First-principles data

TeSO [P-1] / r2SCAN / density 4.43 g/cm³ / energy above competing phases 50 meV/atom / cohesive energy 3.22 eV/atom
Ti2FeCoSi [P1] / r2SCAN / volume 13.1 Å³/atom
SnS3 [Pnma] / r²SCAN+rVV10 / volume 24.5 Å³/atom
HgInSb2 [R-3m] / r²SCAN+rVV10 / density 8.61 g/cm³ / energy above competing phases 162 meV/atom / cohesive energy 2.18 eV/atom / states at Fermi level 0.56 per eV per atom
Hf2TeO6 [P21/c] / r²SCAN+rVV10 / volume 12.2 Å³/atom
Ag5Co3F14 [R-3m] / r2SCAN (remark: the magnetic order is undecided) / largest atomic moment 2.96 μB / magnetisation 0.16 T / size of the spin polarisation at Fermi level 67 % / lead of parallel spins over the best other order -38.4 meV per magnetic atom
VCu3P2 [C2/m] / r²SCAN+rVV10 / volume 12.5 Å³/atom
GaHfTaN4 [P41] / r2SCAN / theoretical least direct gap 0.59 eV